[PET-MAD-S 1.6 (machine-learned potential)] Fr₂K₆Te₃Se (Fmm2): G_VRH = 5.62 GPa, isotropic Young's modulus in the Voigt–Reuss–Hill (VRH) scheme = 14.78 GPa, Poisson's ratio (Voigt–Reuss–Hill average) = 0.315, longitudinal acoustic velocity (polycrystalline average) = 2.505 km s⁻¹, polycrystalline transverse sound velocity = 1.301 km s⁻¹, Debye characteristic temperature from elastic data = 119.6 K